DFT results

## tetragonal CuCo₄ in I4/mmm, neutral Co vacancy (V_Co) (next to 12 Co), 25 atoms/cell
DFT (PBEsol) results
density of electronic states g(E) within roughly 0.4 eV on either side of the Fermi level: 1.141 states/eV per atom
degree of spin polarisation around EF: -60.40 %
net magnetic moment of the simulation cell (spin only): 30.32 μ_B
highest spin moment of any atom: 1.692 μ_B

## tetragonal NiFe₂Hf₃ in P4/mmm, Pt incorporated on the Ni sublattice (Pt_Ni), 1 in every 4 substituted
r2SCAN meta-GGA results
remark: doubtful: the average over energy may be far from the value at the Fermi level itself, and can even change the other way
density of electronic states g(E) within roughly 0.4 eV on either side of the Fermi level: 0.697 states/eV per atom

## NbRu6Al5 in C2/m, Pb substituting for Al (site 3 of 3), 1 in 10
HSEsol results
density of electronic states g(E) within roughly 0.4 eV on either side of the Fermi level: 0.379 states/eV per atom

## tetragonal Ca₈As₅S in I4̄
DFT (PBEsol) results
density of electronic states g(E) within roughly 0.4 eV on either side of the Fermi level: 0.469 states/eV per atom

## Ti2VTa2C5 in Cm
HSE06 hybrid DFT results
density of electronic states g(E) within roughly 0.4 eV on either side of the Fermi level: 0.254 states/eV per atom

## LiIrBi2O6 in R3
DFT-LDA results
density of electronic states g(E) within roughly 0.4 eV on either side of the Fermi level: 0.464 states/eV per atom

## FeCoNi2B2 in Cm, Zn substituting for Co, 1 in 6
DFT (PBEsol) results
density of electronic states g(E) within roughly 0.4 eV on either side of the Fermi level: 0.868 states/eV per atom
degree of spin polarisation around EF: -36.85 %
net magnetic moment of the simulation cell (spin only): 15.4 μ_B
highest spin moment of any atom: 1.824 μ_B

## Rh in Fm-3m, Ir substituting for Rh, 1 in 27
DFT (PBEsol) results
density of electronic states g(E) within roughly 0.4 eV on either side of the Fermi level: 1.345 states/eV per atom

## CoNi2Si3 in P21/m
BEEF-vdW results
density of electronic states g(E) within roughly 0.4 eV on either side of the Fermi level: 0.284 states/eV per atom

## TaCoNiAl in F-43m
r2SCAN meta-GGA results
density of electronic states g(E) within roughly 0.4 eV on either side of the Fermi level: 0.844 states/eV per atom

## InAl5N5As in P3m1
r2SCAN meta-GGA results
density of electronic states g(E) within roughly 0.4 eV on either side of the Fermi level: 0.098 states/eV per atom

## 1T-ZrTe₂, Ti incorporated on the Zr sublattice (Ti_Zr), 25% Ti-doped
HSE06+D3(BJ) results
density of electronic states g(E) within roughly 0.4 eV on either side of the Fermi level: 0.202 states/eV per atom

## monoclinic Ga₅ZnAg₆ in C2/m, neutral Ag antisite on the Ga site (Ag_Ga) (next to 6 Ag and 6 Ga), 36 atoms/cell
DFT (PBEsol) results
density of electronic states g(E) within roughly 0.4 eV on either side of the Fermi level: 0.327 states/eV per atom

## cubic VMg₂O₄ in Fd3̄m
r2SCAN meta-GGA results
density of electronic states g(E) within roughly 0.4 eV on either side of the Fermi level: 0.365 states/eV per atom
degree of spin polarisation around EF: 100 %
highest spin moment of any atom: 0.869 μ_B

## tetragonal MnSc₂Ge₂ in P4/mbm, Mo incorporated on the Mn sublattice (Mo_Mn), 1 in every 6 substituted
HSE06 hybrid DFT results
remark: not the ground state
density of electronic states g(E) within roughly 0.4 eV on either side of the Fermi level: 0.387 states/eV per atom
degree of spin polarisation around EF: 8.80 %
net magnetic moment of the simulation cell (spin only): 20.91 μ_B
highest spin moment of any atom: 4.356 μ_B

## TaMnPt2 in P4/mmm
optB86b-vdW results
remark: doubtful: the average over energy may be far from the value at the Fermi level itself, and can even change the other way
density of electronic states g(E) within roughly 0.4 eV on either side of the Fermi level: 0.479 states/eV per atom
degree of spin polarisation around EF: -49.72 %

## hexagonal GaPdMg in P6̄m2, neutral Ga antisite on the Pd site (Ga_Pd), 36 atoms/cell
OFR2 results
density of electronic states g(E) within roughly 0.4 eV on either side of the Fermi level: 0.329 states/eV per atom

## cubic InZr₇ in Fm3̄m, neutral interstitial H (Hᵢ), 32 atoms/cell
DFT (PBEsol) results
density of electronic states g(E) within roughly 0.4 eV on either side of the Fermi level: 1.327 states/eV per atom

## tetragonal Al₃Ru₄Mo in I4/mmm
HSE06 hybrid DFT results
density of electronic states g(E) within roughly 0.4 eV on either side of the Fermi level: 0.275 states/eV per atom

## TaRh3 in P63/mmc
rVV10 results
density of electronic states g(E) within roughly 0.4 eV on either side of the Fermi level: 0.798 states/eV per atom

## NbRu2Ni in P4/mmm
rev-vdW-DF2 results
density of electronic states g(E) within roughly 0.4 eV on either side of the Fermi level: 0.840 states/eV per atom

## rhombohedral Fe₉Y₂La in R3̄m, neutral Fe vacancy (V_Fe) (site 1 of 3), 36 atoms/cell
HISS results
density of electronic states g(E) within roughly 0.4 eV on either side of the Fermi level: 0.415 states/eV per atom
degree of spin polarisation around EF: -32.83 %
net magnetic moment of the simulation cell (spin only): 59.33 μ_B
highest spin moment of any atom: 2.917 μ_B

## Zr5TaSb2 in C2/c, neutral Ta-on-Zr antisite (6-fold site), 32-atom cell
HSE12s results
density of electronic states g(E) within roughly 0.4 eV on either side of the Fermi level: 0.667 states/eV per atom

## Nb6InS8 in P3
OFR2 results
density of electronic states g(E) within roughly 0.4 eV on either side of the Fermi level: 0.329 states/eV per atom